Calculated properties

Si/Ti-terminated C54-TiSi2(131) slab with O in a subsurface interstitial position, axes a < b < c, the most weakly bound atom of an adsorbed layer of 9.5 O atoms/nm² (7 per cell), with the others left on the surface, most stable site up to 2.15 Å deep by rev-vdW-DF2 → largest displacement of a host atom (in the cell, from all its O atoms together) 1.21 Å, strain energy of the host lattice (in the cell, from all its O atoms together) 2.91 eV
subsurface interstitial N under the Mo(100) surface, the most weakly bound atom of an adsorbed layer of 10.1 N atoms/nm² (8 per cell), with the others left on the surface, most stable site 2.15 to 4.3 Å deep by rev-vdW-DF2 → largest displacement of a host atom (in the cell, from all its N atoms together) 0.80 Å, strain energy of the host lattice (in the cell, from all its N atoms together) 4.18 eV
adsorbed Cl atom on PtSi(011) with Si termination, axis order b < a < c, 1.3 nm⁻² of Cl, ground-state site by rev-vdW-DF2 → largest displacement of a host atom 0.10 Å, strain energy of the host lattice 0.05 eV
the transition state for diffusion of N into the Al/Rh-terminated RhAl(110) surface, the most weakly bound atom of an adsorbed layer of 5.3 N atoms/nm² (4 per cell), with the others left on the surface, between its most stable site up to 2.15 Å deep and that 2.15 to 4.3 Å deep by rev-vdW-DF2 → largest displacement of a host atom (in the cell, from all its N atoms together) 0.39 Å, strain energy of the host lattice (in the cell, from all its N atoms together) 2.09 eV
subsurface interstitial N under the Mo/Si-terminated tetragonal MoSi2(110) surface, the most weakly bound atom of an adsorbed layer of 5.6 N atoms/nm² (3 per cell), with the others left on the surface, most stable site 2.15 to 4.3 Å deep by rev-vdW-DF2 → largest displacement of a host atom (in the cell, from all its N atoms together) 1.13 Å, strain energy of the host lattice (in the cell, from all its N atoms together) 2.71 eV
atomic F on the Al/Ru-terminated RuAl(110) surface, the most weakly bound atom of an adsorbed layer of 10.5 F atoms/nm² (8 per cell), with the others left on the surface, most stable site by rev-vdW-DF2 (remark: metastable, as a structure with a displaced host atom lies over 1 eV lower) → largest displacement of a host atom (in the cell, from all its F atoms together) 0.34 Å, strain energy of the host lattice (in the cell, from all its F atoms together) 1.47 eV
interstitial F atom in the subsurface layers of the Co/Si-terminated CoSi2(110) slab, least strongly bound atom of the F adlayer (9.9 nm⁻², 8 per cell), lowest-energy site at a depth of 2.15 to 4.3 Å, other adatoms remaining on the surface by rev-vdW-DF2 (remark: the layer reconstructs the surface, and other reconstructions may be lower; a host atom moved far off its site) → largest displacement of a host atom (in the cell, from all its F atoms together) 1.38 Å, strain energy of the host lattice (in the cell, from all its F atoms together) 4.78 eV
interstitial F in the subsurface region of the Ni-terminated δ-Ni2Si (100) surface, cell axes ordered b < a < c, 5.7 atoms/nm² of F (3 per cell), weakest-bound adatom at its most stable site no deeper than 2.15 Å, remaining adatoms on the surface by rev-vdW-DF2 → largest displacement of a host atom (in the cell, from all its F atoms together) 1.24 Å, strain energy of the host lattice (in the cell, from all its F atoms together) 1.47 eV